DFT results

compound	symmetry	case	theory	remark	result
Sr4Ti3O10 in the Ruddlesden-Popper structure with 1 substitutional Ba on the Sr sublattice per 2-formula-unit cell	-	stress-free, space group Amm2, the ideal Ruddlesden-Popper cell's axes a ≤ b, single domain at 0 K and fixed strain	LDA	the same calculation in r2SCAN+rVV10 missed its lab check; functionals disagree over twofold along one direction	avg. static dielectric constant κ 164; static dielectric tensor component ε_aa 227; zero-frequency dielectric constant for E ∥ b 227; zero-frequency relative permittivity for E ∥ c 36.5
2H-MoS2 (space group P63/mmc) with Zr replacing 4.17% of the Mo atoms (7.7×10²⁰ cm⁻³)	-	bulk layered crystal, periodic array of neutral dopants, at the undoped r2SCAN+rVV10 lattice, no spin-orbit coupling	LAK on r2SCAN+rVV10 geometries	not checked against measurements; its carriers just fill a band of the ordered array, and might be free in a random alloy	change in energy on doping of the lowest level arising from the conduction band edge splitting -0.030 eV; lowest-sublevel spectral weight of the split conduction band minimum (CBM) 24 %; energy of the second-lowest split conduction-band-edge level in the doped crystal relative to the undoped edge 0.031 eV; fraction of conduction-band-edge spectral weight in the second lowest of the split levels 34 %; doping-induced shift of the third-lowest sublevel of the split conduction band edge 0.088 eV; weight of the third-lowest level split from the CBM 36 %
4H-silicon carbide	P63mc, hexagonal	carbon–oxygen defect pair (C_i–O_i), net spin 0 μB at charge 0 and 1 μB at charge -1, in a metastable form at charge 0	r²SCAN	such energies were too low in their lab check	vertical emission energy for recombination of a conduction band electron with the defect in charge state 0 0.68 eV; vertical photoionization energy for electron emission from charge state -1 1.56 eV; E_em for hole capture at q = -1 (vertical, if radiative) 1.05 eV; vertical photoionization energy for hole emission from charge state 0 1.93 eV
hydroxylated α-Al2O3(0001), with 15.3 bridging OH per nm²	-	band of the antisymmetric deformation of CH3 bonded to Si (6 modes per cell) at the reacting site before the step O-SiMe3* + TiCl4 → O-TiCl3* + SiMe3Cl (earlier: SiMe3(NMe2) binds at O-H and loses NMe2 as HNMe2), 1.4 nm² cell	PBEsol	such values missed their lab check in r2SCAN+rVV10	mean harmonic wavenumber weighted by IR intensity 1418 cm⁻¹
NH2/H-terminated AlN(10-10) (one NH2 on each surface Al, one H on each surface N)	-	band of the Al-N stretch of NH bonded to Al and Hf (mixed with the bend of NH bonded to Al and Hf; twist of NH2 bonded to Al and Hf; one mode per cell) at the reacting site before the step N-H* + N-Hf(NH2)3* → (N)2Hf(NH2)2* + NH3 (earlier: HfCl4 binds at N-H and loses Cl as HCl, then NH3 replaces the grafted group's Cl with NH2, releasing HCl (three times)), 0.9 nm² cell	PBEsol	not checked against measurements; another conformer than in r2SCAN+rVV10	IR intensity per cell with the field normal to the surface 110 km/mol
1T-HfS2 (monolayer, free-standing), defect: Ag adatom	-	-	rev-vdW-DF2	-	stable charge state at midgap Fermi level 1 e
crystalline AlP (F-43m) containing 6.25 Zn_Al impurities per hundred Al sites (1.5×10²¹ cm⁻³)	-	periodic array of neutral dopants, at the undoped r2SCAN lattice, no spin-orbit coupling	LAK on r2SCAN geometries	the same calculation in HSE06 missed its lab check	computed ΔE_g (undoped host, same hole density, jellium background) 0.050 eV; optical effective mass of the undoped host with the same number of holes in a jellium background 0.698 m0; unscreened ħω_p (undoped host, same hole concentration in jellium) 1.73 eV
reaction Ni(CH2CHCH2)(Cp)* → Ni(CH2CHCH2)* + (Cp)* on Al-terminated Ni2Al3(10-11)	-	-	RPBE//rev-vdW-DF2	this method puts whole depositions too far uphill	surface reaction energy ΔE, each adsorbate in its own cell -2.37 eV
a-GaZnO (Ga:Zn = 1:1)	-	Zn atom (bonded to 4 O; 2.58 Å from the defect) at interstitial H (charge +1; as a hydroxyl; nearest metals Ga at 2.4 Å, Zn at 2.6 Å, Ga at 3.2 Å, Zn at 3.4 Å and Zn at 3.6 Å)	LAK on r2SCAN geometries	such values missed their lab check; a learned potential made the glass; includes a lasting rearrangement of the glass	⁶⁷Zn quadrupolar coupling constant C_Q -13.0 MHz
reaction AlF* + H* → Al* + HF* on Al-terminated D023-ZrAl3(110)	-	-	harmonic transition-state theory on optB88-vdW//rev-vdW-DF2	the same calculation in rev-vdW-DF2 missed its lab check on barriers; a lower path, on which other bonds change too, may exist	base-10 logarithm of the per-site forward rate constant in s⁻¹ at 200 °C and unit coverages -9.3; base-10 logarithm of the per-site forward rate constant in s⁻¹ at 300 °C and unit coverages -5.4; base-10 logarithm of the per-site forward rate constant in s⁻¹ at 400 °C and unit coverages -2.6; log10 k_b (s⁻¹ per site, unit coverages) at 300 °C 9.4
monoclinic zirconium oxide	-	gallium–niobium defect pair (Ga_Zr–Nb_Zr), charge +1, spin 1/2, about C1 symmetry, nucleus: O with 3 Zr at 2.04 to 2.20 Å, 2.73 Å from the atom with the most spin	DD-PBE0 on HSE06 geometries	a lower, rearranged state exists; the sign means little, as η is near 1	C_Q(¹⁷O) 1.24 MHz
clean GaP(001)-2×4 with mixed dimers	-	reaction Si2H6(g) → SiH3* + SiH3* (dissociative adsorption; SiH3 goes to the Ga atom and SiH3 to the P atom) at the two atoms of one dimer (bare Ga and bare P), 2.36 nm² cell	r2SCAN+rVV10	the path's product lies well above the lowest	Si–Ga interatomic distance for the new bond in the product structure 2.61 Å; Si–P interatomic distance for the new bond in the product structure 2.23 Å